DFT results

crystal & symmetry & theory & gravimetric heat capacity at constant volume (298 K) [J/g·K] \\
\hline
SrMg$_5$P$_4$ & P-3m1, no. 164 & DFT (r2SCAN) & 0.671 \\